Calculated properties

* the reaction CNH2* → CNH* + H* on Si-terminated NbSi2(10-12): rev-vdW-DF2 (remark: this method missed its lab check; the surface itself rearranges) activation barrier relative to the adsorbed reactant 1.02 eV
* gaseous Rh(EtCp)(C2H4)2⁺, doublet, cation of: (ethylcyclopentadienyl)bis(ethylene)rhodium: ωB97X-D3(BJ) zero-point energy correction 6.852 eV
* sinoite (Si2N2O), Zn_{Si} center, charge 0, spin 1, about C1 symmetry, nucleus: Si with 1 O at 1.61 Å and 3 N at 1.71 to 1.74 Å, 1.74 Å from the atom with the most spin: r²SCAN on HSE06 geometries (remark: the isotropic part lacks core polarization) ²⁹Si isotropic hyperfine coupling constant 14.2 MHz, anisotropic ²⁹Si hyperfine constant b (A∥ = a + 2b) 0.17 MHz
* ZnTe, W_{Zn} center: hybrid DFT (HSE06) maximum stable charge state, q_max 2 e, lowest thermodynamically stable charge state -1 e
* hydrogenated amorphous SiCN with 39 atomic percent hydrogen (simulated as Si36N22C28H54), reaction Si-N + H2O → Si-OH + H-N of one molecule with one Si-N bond, one Si–N bond (1.77 Å) selected for a low-lying TS, with 2 N and 2 C on the attacked Si, and 1 H and 2 Si on the leaving N, whose other bonds make angles of 116° and 118° with it: PBE0-D3(BJ) on r²SCAN+rVV10 geometries (remark: barely checked against measurements; the glass is a bond-switching model; probably about 0.2 eV too low, to judge by coupled cluster on molecules; leaves out any barrier to the bond's final parting) barrier height ΔE‡ relative to the infinitely separated molecule and glass 0.41 eV, barrier to reaction from the molecule's energetically most favourable state beside the bond 0.82 eV
* Zr(N(CH3)2)2 adsorbed on Si-terminated ZrSi2(021) (axes c < a < b): rev-vdW-DF2 net atoms-in-molecules (AIM) charge of the adsorbate 0.60 e, Δφ on adsorption at 0.92 nm² per adsorbate -1.33 eV, top harmonic vibrational frequency of the adsorbed species 2997 cm-1
* gaseous OsH2, name: osmium dihydride: B2GP-PLYP-D3(BJ)//ωB97X-D3(BJ) (remark: the singlet is spin-contaminated, so the true gap is probably about twice this) E(singlet) − E(triplet) 0.35 eV
* zircon-type HfSiO4, Al_{Si} center, charge +1, spin 1, about C2 symmetry, nucleus: O with 1 Al at 1.79 Å and 2 Hf at 2.19 to 2.36 Å, with the most spin, mean of 2 alike: hybrid DFT (HSE06) (remark: a lower, rearranged state exists) PAW-sphere p spin population of the atom 0.669 electrons
* rhodium (111) surface with adsorbed NH2, surface cell area 1.01 nm²: optB88-vdW//rev-vdW-DF2 (remark: at best metastable in rev-vdW-DF2) mean formation energy per adsorbate at 12.9 per nm², against NH3(g) and H2(g) 0.18 eV
* Sn-substituted rutile TiO2 (1 Sn_Ti per 8-f.u. cell), (101) film coherently strained to RuO2, space group P-1, ideal rutile axes: DFT (LDA) (remark: the same calculation in PBEsol on the r2SCAN+rVV10 structure missed its lab check; for one orientation of the dopants) optical dielectric constant ε_opt (E ∥ a) 7.12, clamped-ion permittivity along the b axis 6.89, clamped-ion dielectric constant in the c direction 8.07
* amorphous In-Ga-Zn oxide (In:Ga:Zn = 3:1:2), O atom (bonded to 1 In and 3 Zn; 3.02 Å from the defect) at an O vacancy (charge 0; the missing O was bonded to 1 In, 1 Ga and 2 Zn; nearest metals Ga at 1.7 Å, In at 1.9 Å, Zn at 2.4 Å, Zn at 2.9 Å and Zn at 2.9 Å): DFT (r2SCAN) (remark: such values missed their lab check; a learned potential made the glass; includes a lasting rearrangement of the glass) C_Q(¹⁷O) 4.62 MHz, EFG tensor asymmetry 0.22
* amorphous HfO2 with 6.7 OH per nm², reaction O-H* + HfCpCl3 → O-HfCl3* + CpH (HfCpCl3 = trichloro(cyclopentadienyl)hafnium) at a full inhibitor layer of bis(dimethylamino)dimethylsilane (bound by SiMe2(NMe2)2 + H* → SiC4H12N* + C2H7N; 1.7 per nm²), less one molecule per cell,, 1.19 nm² cell: HSE06-D3(BJ)//r²SCAN+rVV10 (remark: not checked against measurements; a higher saddle may lie on the way; an unconfirmed saddle; one patch of a glass that a learned potential made; other bonds change too) transition-state level, with the zero of energy at the separated reactants -1.12 eV, E_TS − E_IS, with the adsorbed state as initial state (IS) 0.52 eV, ΔE_TS, inhibited minus uninhibited surface, each at its best site 0.19 eV
* tetragonal SrTiO3(001) (clean, TiO2-terminated), etch step SF4(g) → F (on 1 Ti) + SF3 (on 1 O and 1 Ti) (SF4 breaking its S-F bond), 1.21 nm² surface cell: HSE06-D3(BJ)//r²SCAN+rVV10 (remark: not checked against measurements) reaction energy from the separated reactants to the product -1.94 eV
* NH2/NH-terminated β-Si3N4(0001) (6.0 NH2/nm², 6.0 NH/nm²), etch step (*N)2(*NH)Zr(NH2) + HF(g) → (*N)2(*NH)ZrF + NH3(g) (HF replacing NH2; Zr in place of the reacting Si atom; the site also has a dative bond to *NH), 1.50 nm² surface cell: r²SCAN+rVV10 (remark: the saddle covers only a later part of the step; the saddle may be that of another motion) Zr-F distance at the transition state (a bond that the reaction forms) 2.01 Å, N-H distance at the transition state (a bond that the reaction forms) 1.02 Å, fluorine–hydrogen separation in the transition state for the bond that breaks 1.91 angstrom, zirconium–nitrogen separation in the transition state for the bond that breaks 3.39 angstrom
* an isolated pair of neutral Ar and Cu atoms, lowest electronic state found, spin-unrestricted: scalar-relativistic r²SCAN net unpaired electron count at an internuclear distance of 0.2 Å 3, net unpaired electron count at an internuclear distance of 0.25 Å 1, net unpaired electron count at an internuclear distance of 0.3 Å 1, net unpaired electron count at an internuclear distance of 0.35 Å 1, net unpaired electron count at an internuclear distance of 0.4 Å 3, net unpaired electron count at an internuclear distance of 0.45 Å 3
* an interstitial O2 molecule in amorphous In-Ga-Zn oxide (In:Ga:Zn = 4:1:1), at a site beside a void where it rests at charge 0 as a triplet O2 molecule, with O bonded to no metal, and O bonded to no metal: HISS (remark: a learned potential made the glass; not checked against measurements, and a related check on crystals missed; one site in one model) transition level ε(0/2-) measured down from the CBM 0.97 eV, transition level ε(0/-) measured down from the CBM 0.89 eV, transition level ε(-/2-) measured down from the CBM 1.05 eV